r2SCAN run on Sc3Ag (Immm) finished: ħω_p (intraband, unscreened) = 3.09 eV, smallest eigenvalue of the unscreened plasma frequency tensor = 2.50 eV, energy of the lowest-lying plasmon = 12.13 eV, −ε_1/ε_2 at 633 nm = 0.10, solar absorptance α_s (opaque) = 43 %, luminous transmittance T_lum for a 10 nm thin film = 33 %
r2SCAN run on Sr2Mg3Zn4Al (P-4m2) finished: ħω_p (intraband, unscreened) = 4.94 eV, smallest eigenvalue of the unscreened plasma frequency tensor = 3.54 eV, energy of the lowest-lying plasmon = 10.92 eV, −ε_1/ε_2 at 633 nm = 0.83, solar absorptance α_s (opaque) = 29 %, luminous transmittance T_lum for a 10 nm thin film = 37 %
r2SCAN run on Y6Ir2Sn (Immm) finished: ħω_p (intraband, unscreened) = 1.70 eV, smallest eigenvalue of the unscreened plasma frequency tensor = 1.41 eV, energy of the lowest-lying plasmon = 13.14 eV, solar absorptance α_s (opaque) = 47 %, luminous transmittance T_lum for a 10 nm thin film = 26 %, hyperbolic window width = 0.00 eV
r2SCAN run on Ti2PtGa2 (P4/mbm) finished: ħω_p (intraband, unscreened) = 2.23 eV, smallest eigenvalue of the unscreened plasma frequency tensor = 1.89 eV, energy of the lowest-lying plasmon = 17.03 eV, solar absorptance α_s (opaque) = 47 %, luminous transmittance T_lum for a 10 nm thin film = 20 %, hyperbolic window width = 0.00 eV
r2SCAN run on Sr2Rh4SnGe3 (P-4m2) finished: ħω_p (intraband, unscreened) = 3.61 eV, smallest eigenvalue of the unscreened plasma frequency tensor = 2.15 eV, energy of the lowest-lying plasmon = 13.85 eV, −ε_1/ε_2 at 633 nm = 0.54, solar absorptance α_s (opaque) = 39 %, luminous transmittance T_lum for a 10 nm thin film = 35 %
r2SCAN run on CaPt2Sn2 (P4/nmm) finished: ħω_p (intraband, unscreened) = 4.95 eV, smallest eigenvalue of the unscreened plasma frequency tensor = 3.08 eV, energy of the lowest-lying plasmon = 12.11 eV, −ε_1/ε_2 at 633 nm = 0.77, solar absorptance α_s (opaque) = 34 %, luminous transmittance T_lum for a 10 nm thin film = 38 %
r2SCAN run on Nb2WMn (P4/mmm) finished: ħω_p (intraband, unscreened) = 4.66 eV, smallest eigenvalue of the unscreened plasma frequency tensor = 3.26 eV, energy of the lowest-lying plasmon = 21.45 eV, −ε_1/ε_2 at 633 nm = 0.14, solar absorptance α_s (opaque) = 36 %, luminous transmittance T_lum for a 10 nm thin film = 16 %
r2SCAN run on ZrRh2 (C2/m) finished: ħω_p (intraband, unscreened) = 4.25 eV, smallest eigenvalue of the unscreened plasma frequency tensor = 3.61 eV, energy of the lowest-lying plasmon = 10.27 eV, solar absorptance α_s (opaque) = 41 %, luminous transmittance T_lum for a 10 nm thin film = 18 %, hyperbolic window width = 0.00 eV
r2SCAN run on RuB4 (Pmmn) finished: ħω_p (intraband, unscreened) = 2.59 eV, smallest eigenvalue of the unscreened plasma frequency tensor = 1.85 eV, solar absorptance α_s (opaque) = 60 %, luminous transmittance T_lum for a 10 nm thin film = 31 %, hyperbolic window width = 0.33 eV, average interband ε₂ between 800 and 2500 nm = 3.3
r2SCAN run on Y2Pd8As (P4/mmm) finished: ħω_p (intraband, unscreened) = 3.17 eV, smallest eigenvalue of the unscreened plasma frequency tensor = 1.64 eV, solar absorptance α_s (opaque) = 47 %, luminous transmittance T_lum for a 10 nm thin film = 21 %, hyperbolic window width = 0.21 eV, average interband ε₂ between 800 and 2500 nm = 23
r2SCAN run on Hf2Cu3Ga (Fmmm) finished: ħω_p (intraband, unscreened) = 4.74 eV, smallest eigenvalue of the unscreened plasma frequency tensor = 3.72 eV, energy of the lowest-lying plasmon = 15.60 eV, −ε_1/ε_2 at 633 nm = 0.24, solar absorptance α_s (opaque) = 42 %, luminous transmittance T_lum for a 10 nm thin film = 30 %
r2SCAN run on BaPd3In5 (Cmcm) finished: ħω_p (intraband, unscreened) = 3.94 eV, smallest eigenvalue of the unscreened plasma frequency tensor = 3.12 eV, energy of the lowest-lying plasmon = 10.99 eV, −ε_1/ε_2 at 633 nm = 0.75, solar absorptance α_s (opaque) = 34 %, luminous transmittance T_lum for a 10 nm thin film = 38 %